Computed values

The etch step *ReF5 + *F → ReF6(g) (the Re is an adatom, and takes F from the terrace) on Re(0001) with a terrace F coverage of 1.0 nm⁻² (lateral cell area of 1.05 nm²) was studied in r2SCAN+rVV10, where its r(Re-F) at the TS, bond formed equals 2.42 Å, its Re-F interatomic distance at the saddle point, shorter of two bonds the reaction breaks equals 2.05 Å, its r‡(Re-F), longer of two cleaved bonds equals 3.52 Å and its minimum possible magnitude of the TS imaginary frequency equals 142 1/cm.